Simulation summary

A two-dimensional structure of lead selenide was studied in PET-MAD-S 1.6 (machine-learned potential) (remark: without LO-TO splitting), where its highest phonon wavenumber at q = 0 (without LO–TO splitting) equals 172 1/cm.

YIn4N5 in C2/m was studied in r2SCANh, where its calculated lowest direct band-gap energy E_dir equals 1.553 eV.

Within PBE, zinc-blende gallium nitride is found to have a K0 of 172 GPa. Experimentally, GaN (wurtzite, P63mc) has a bulk modulus of 187 GPa (bulk material, high-pressure X-ray diffraction).

the Mn-Fe-Pt compound MnFePt2 in Pmmm, #47 (uniaxially strained by +1.6% along [010]) was studied in LDA, where its DOS within ~0.4 eV of EF equals 0.740 states/eV per atom and its maximum spin magnetic moment on a single atom equals 3.550 μB.

Ga3PAs2 in Cm (Cm order with 50% unlike pairs) was studied in PET-OMat-S (machine-learned potential), where its energy relative to the Cm ordering with 44% unlike pairs equals -1.761 meV atom⁻¹.

Within PBE, KAlNb2O6 (potassium aluminum niobium oxide) in P4/mmm, #123 (at the lattice parameters of KScNb2O6) is found to have a mean distance to the closest neighbouring atom of 2.163 Å and an avg. NN distance at the Al site (12 neighbors) of 2.822 Å.

Within MACE-MPA-0 (machine-learned potential), Ti3Ag in Pm-3m is found to have a ΔHf of 0.09 eV atom⁻¹.

MgZr2O5 (magnesium zirconium oxide) in Cmcm, #63 was studied in PBE, where its atomic volume equals 13.7 A^3/atom.